We ran hybrid DFT (HSE06) on zinc-blende SiGe in F-43m (+2.4% biaxial strain in the (110) plane, other dimensions held) and found that its calculated band-gap energy is 1.03 eV. As measured, Si0.5Ge0.5 (alloy, amorphous) has an optical gap of 1.43 eV (film, hydrogenated a-Si,Ge:H, about 50 at.% Ge, magnetron sputtered, Tauc plot).